Computed values

HSE06 predicts that Sc3UCo6Ge2 [P3m1, trigonal] (+3% biaxial strain in the (0001) plane) has a calculated band gap of 0.00 eV.
r²SCAN50 gives ZrSnO4 [Pmm2] a calculated band gap of 7.46 eV.
PBEsol+DMFT predicts that BiFe2AlO6 [P4/mmm, tetragonal] has a calculated band gap of 0.00 eV.
DD-RSH-CAM predicts that CBr2Se4 [Pna21] (at 0.5 GPa) has a calculated band gap of 2.46 eV.
LDA predicts that Ga2AlN2Sb [P6_3mc, hexagonal] (at 1.5 GPa) has a calculated band gap of 0.00 eV.
HSE06 gives Hf4MoGe3 [I4/mcm, tetragonal] a calculated band gap of 0.00 eV.
HSE06 gives Sc2AsSb [Fd-3m, cubic] a calculated band gap of 0.00 eV.
HSE06 predicts that MgLa3Ru [Pm-3m, cubic] has a calculated band gap of 0.00 eV.
PBEsol gives Cd2Hg3S3Se2 [Imm2, orthorhombic] a calculated band gap of 0.00 eV.
PBEsol predicts that Mg2Zn2SSe2Te [Amm2] has a calculated band gap of 0.89 eV.
PBEsol gives MgZnSe2 [P-6m2, hexagonal] a calculated band gap of 0.00 eV.
optB88-vdW predicts that Ge [P4_32_12, tetragonal] has a calculated band gap of 0.44 eV.
r2SCAN predicts that Ti3SnO8 [Immm] has a calculated band gap of 2.21 eV.
HSE06 predicts that LuGa2Al2 [I4/mmm, tetragonal] has a calculated band gap of 0.00 eV.
SOGGA predicts that C20H16Br4FeS8Se8 [P-1, triclinic] (+0.5% uniaxial strain along [010]) has a calculated band gap of 0.00 eV.
HSE06+D3(BJ) predicts that HfZr3STe7 [P3m1, trigonal] (+0.8% biaxial strain in the (0001) plane) has a calculated band gap of 0.00 eV.
LC-ωPBE predicts that C4H12F4O2Te2Pb2 [P-1, triclinic] (at 4.5 GPa) has a calculated band gap of 9.38 eV.
TM predicts that Na3CrO4 [I-42m, tetragonal] has a calculated band gap of 0.00 eV.
r2SCAN predicts that Fe7Pt [Pmmm] (on the lattice of Fe7Ni) has a calculated band gap of 0.00 eV.
B1WC gives Hg3S2Se [P6_3mc, hexagonal] (+1% biaxial strain in the (0001) plane) a calculated band gap of 0.00 eV.
r2SCAN predicts that C26H12Br4FeO2S12 [C2/c, monoclinic] (-2% biaxial strain in the (001) plane) has a calculated band gap of 0.00 eV.
HSE06 gives Mg2TiVIr2Zn2 [P-4m2] a calculated band gap of 0.00 eV.
SOGGA gives ScGaGe [Cmcm, orthorhombic] (on the lattice of ScSiGe) a calculated band gap of 0.00 eV.
LDA predicts that In2Ga5PBi6 [R3m, rhombohedral] has a calculated band gap of 0.00 eV.